{"compound": "Nb10 Ta1", "space_group": "C2/m, monoclinic", "system": "(001) plane strained biaxially by +1.5%, remaining dimensions unchanged", "method": "DFT (r2SCAN)", "average nearest-neighbor distance [angstrom]": 2.876, "minimum distance from Nb to its nearest neighbors [angstrom]": 2.869, "distance from niobium to the furthest atom in its first coordination sphere [angstrom]": 2.907}